Simulation summary

formula; symmetry; system; method; result
CuSnF6; P-1; (010) surface, ending in F over 2 F; r²SCAN; mean in-plane tensile surface stress 0.2 N/m
La5Ta2O12; C2/m; (11-2) surface, ending in O over TaO4; r²SCAN; outward shift δz of outer O atoms with respect to mid-slab -0.24 Å